DFT results

formula	space group	method	result
Sr2Au3Ga2	Cmcm	r²SCAN	states at Fermi level with spin-orbit coupling 0.39 per eV per atom
TaSiSb	P4/nmm	r²SCAN	states at Fermi level with spin-orbit coupling 0.18 per eV per atom
tetragonal Li2 Mg2 Pd1 Pt1 Sn2	P-4m2, #115	r²SCAN	states at Fermi level with spin-orbit coupling 0.27 per eV per atom
orthorhombic ordered Hf$_{0.5}$Ti$_{0.5}$B$_2$	Immm, #71	r²SCAN	states at Fermi level with spin-orbit coupling 0.11 per eV per atom; cohesive energy with spin-orbit coupling 6.97 eV/atom
monoclinic Hf1 K3 Pu2 Se6	C2/m, #12	r2SCAN+rVV10	states at Fermi level with spin-orbit coupling 0.57 per eV per atom
tetragonal Ni4 Sn6 Sr1	I-42m, #121	r²SCAN	states at Fermi level with spin-orbit coupling 0.54 per eV per atom
triclinic Ru1 Ta2 Te4	P-1, #2	r2SCAN+rVV10	states at Fermi level with spin-orbit coupling 0.42 per eV per atom
La3Ni2Sn7	Cmmm	r²SCAN	states at Fermi level with spin-orbit coupling 0.34 per eV per atom
tetragonal C2 Hf3 Rh2	I4/mmm, #139	r²SCAN	states at Fermi level with spin-orbit coupling 0.19 per eV per atom; cohesive energy with spin-orbit coupling 7.23 eV/atom
Hf2TiNi2Pd2As4	Pm	r²SCAN	states at Fermi level with spin-orbit coupling 0.09 per eV per atom
Ba2PdBi3	Pmm2	r2SCAN+rVV10	states at Fermi level with spin-orbit coupling 0.38 per eV per atom
cubic Bi3 Pt1	Im-3, #204	r2SCAN+rVV10	states at Fermi level with spin-orbit coupling 0.59 per eV per atom
orthorhombic Pt3 Sb1	Cmmm, #65	r²SCAN	states at Fermi level with spin-orbit coupling 0.64 per eV per atom
orthorhombic Ba1 F11 Np2	Ibam, #72	r²SCAN	states at Fermi level with spin-orbit coupling 0.76 per eV per atom
tetragonal As1 Pd2 Sb1 Sr1	I4/mmm, #139	r²SCAN	states at Fermi level with spin-orbit coupling 0.39 per eV per atom
LaHfSn3	P63/mmc	r²SCAN	states at Fermi level with spin-orbit coupling 0.25 per eV per atom
hexagonal Au1 Sb3 Ti5	P6$_3$/mcm, #193	r²SCAN	states at Fermi level with spin-orbit coupling 0.44 per eV per atom
monoclinic Fe2 Pd8 Pt1	C2/m, #12	r²SCAN	states at Fermi level with spin-orbit coupling 0.62 per eV per atom
tetragonal Ca2 P3 Pt7 Zr1	I-4m2, #119	r²SCAN	states at Fermi level with spin-orbit coupling 0.35 per eV per atom; cohesive energy with spin-orbit coupling 5.39 eV/atom
rhombohedral Bi1 Mg3 Pd4	R-3m, #166	r²SCAN	states at Fermi level with spin-orbit coupling 0.29 per eV per atom
rhombohedral Ba1 Pd1 Pt1 Zn1	R3m, #160	r²SCAN	states at Fermi level with spin-orbit coupling 0.40 per eV per atom
rhombohedral Au3 Pd3 Sc2	R32, #155	r²SCAN	states at Fermi level with spin-orbit coupling 0.49 per eV per atom
Sr4Sn5Si2	P2/m	r²SCAN	states at Fermi level with spin-orbit coupling 0.43 per eV per atom
LaPdPt2	P4/mmm	r²SCAN	states at Fermi level with spin-orbit coupling 0.35 per eV per atom